Computed values

Formula & System & Method & Remark & Reaction threshold energy from thermochemistry at 0 K [eV] \\
\hline
gas-phase ion-pair formation e⁻ + InPhCl2 → InCl2⁻ + Ph⁺ + e⁻ & - & CCSD(T)//ωB97X-D3(BJ) & not checked against measurements & 8.06 \\
gas-phase ion-pair formation e⁻ + Ge(NH2)(dmamp) → Ge(dmamp)⁺ + NH2⁻ + e⁻ & dmamp: 1-dimethylamino-2-methyl-2-propoxo & ωB97M-V//ωB97X-D3(BJ) & not checked against measurements & 7.97 \\
the gas-phase dissociative electron attachment e⁻ + TaCl4(Me-amd) → TaCl4 + Me-amd⁻ & Me-amd: N,N'-dimethylacetamidinato & r²SCAN-D4//ωB97X-D3(BJ) & not checked against measurements & 2.37 \\
gas-phase dissociative ionization e⁻ + Fe(C2Me2)(CO)4 → Fe(CO)4 + MeC≡CMe⁺ + 2 e⁻ & C2Me2: 2-butyne & r²SCAN-D4//ωB97X-D3(BJ) & not checked against measurements; the double hybrid and the other functionals disagree; a ground state's spin is unsure & 10.25 \\
gas-phase dissociative electron attachment e⁻ + NbPhF4 → NbPhF3⁻ + F & - & B2GP-PLYP-D3(BJ)//ωB97X-D3(BJ) & not checked against measurements; a ground state's spin is unsure & 4.16 \\
gas-phase dissociative electron attachment e⁻ + Zr(NMe2)3(O2CH) → Zr(NMe2)3 + O2CH⁻ & - & B2GP-PLYP-D3(BJ)//ωB97X-D3(BJ) & not checked against measurements & 2.32 \\
the gas-phase dissociative ionization e⁻ + LaH(OiPr)2 → LaH(OiPr)⁺ + OiPr + 2 e⁻ & - & r²SCAN-D4//ωB97X-D3(BJ) & not checked against measurements & 9.70 \\
gas-phase ion-pair formation e⁻ + Ge(NH2)(dmamp) → Ge(NH2)⁻ + dmamp⁺ (rearranged) + e⁻ & dmamp: 1-dimethylamino-2-methyl-2-propoxo & r²SCAN-D4//ωB97X-D3(BJ) & not checked against measurements & 8.47 \\
the gas-phase ion-pair formation e⁻ + Ti(OMe)4(NHMe2) → Ti(OMe)4⁻ + HNMe2⁺ + e⁻ & - & r²SCAN-D4//ωB97X-D3(BJ) & not checked against measurements & 8.50 \\
gas-phase dissociative ionization e⁻ + TiCl3(dmp) → TiCl2(dmp)⁺ + Cl + 2 e⁻ & dmp: 3-dimethylaminopropyl & B2GP-PLYP-D3(BJ)//ωB97X-D3(BJ) & not checked against measurements & 10.11 \\
the gas-phase dissociative electron attachment e⁻ + SbMe2(NEt2) → SbMe2⁻ + NEt2 & - & B2GP-PLYP-D3(BJ)//ωB97X-D3(BJ) & not checked against measurements & 1.42 \\
gas-phase ion-pair formation e⁻ + CrO2Et2 → CrO2Et⁻ (rearranged) + C2H5⁺ + e⁻ & - & PBE0-D3(BJ)//ωB97X-D3(BJ) & not checked against measurements; the double hybrid and the other functionals disagree & 7.55 \\
gas-phase EI fragmentation pathway WCl5(NiPr2) + e⁻ → WCl4(NiPr2) + Cl⁺ + 2e⁻ & - & PBE0-D3(BJ)//ωB97X-D3(BJ) & not checked against measurements & 14.87 \\
gas-phase dissociative ionization e⁻ + Ta(NtBu)(NH2) → Ta(NH2) + NtBu⁺ (rearranged) + 2 e⁻ & - & CCSD(T)//ωB97X-D3(BJ) & not checked against measurements; spin-contaminated & 12.26 \\
gas-phase ion-pair formation e⁻ + ScH(NMe2)2 → ScH(NMe2)⁻ + NMe2⁺ (rearranged) + e⁻ & - & B2GP-PLYP-D3(BJ)//ωB97X-D3(BJ) & not checked against measurements & 9.06 \\
the gas-phase dissociative ionization e⁻ + NbF4(OiPr) → NbF4⁺ + OiPr + 2 e⁻ & - & PBE0-D3(BJ)//ωB97X-D3(BJ) & not checked against measurements & 12.08 \\